Within GGA-PBEsol, polar orthorhombic (Pca21) HfO2 with Sc on 6.25% of the cation sites and compensating vacancies on 1.56% of the O sites ((001) film at +1% biaxial strain, one quasi-random Hf30Sc2O63 cell, single domain, axis 1 the long one and 3 along the polarization as counted from fluorite) (remark: not checked against measurements) is found to have an elastic constant C44 of 83 GPa, an elastic constant C55 of 78 GPa and an elastic constant C66 of 112 GPa.

Within GGA-PBEsol, polar orthorhombic HfO2 containing Sn on 6.25% of cation sites and uncompensated V_O on 1.56% of O sites (zero stress, single Hf30Sn2O63 SQS, single domain, axis 1 ∥ long axis, axis 3 ∥ P (fluorite reference)) (remark: not checked against measurements) is found to have an elastic constant C44 of 86 GPa, an elastic constant C55 of 83 GPa and an elastic constant C66 of 120 GPa.